When K3Sc3HfSe8 in R-3m, No. 166 is calculated with r2SCAN+rVV10, the formation energy is -1.83 eV per atom.

We ran r²SCAN on FeNiAu in Imm2, No. 44 and found that its sizes of spin moments (with spin-orbit coupling, Fe) is 3.24 μB, its sizes of spin moments (with spin-orbit coupling, Ni) is 0.74 μB and its net spin moment (with spin-orbit coupling) is 3.90 μB per formula unit.